Calculated properties

* intermediate complex in the ligand exchange NbBr5 + BCl3 → NbBr4Cl + BBrCl2 in the gas phase, total spin 0, having both the existing and the new bonds: PBE0-D3(BJ)//ωB97X-D3(BJ) (remark: not checked against measurements) enthalpy relative to the separated reactants at 298 K 0.5 kJ/mol
* β-Ga2O3 [C2/m], Co on Ga's site, on the Ga site with 6 O neighbours at a mean 2.00 Å, net spin 0 μB at charge 0 and 1 μB at charge -1, in a metastable form at charge -1: r²SCAN (remark: the spin is unsure; a lower electronic state was found; the host also self-traps holes; such values missed their lab check) emission FWHM at 0 K for hole capture in charge state -1 0.59 eV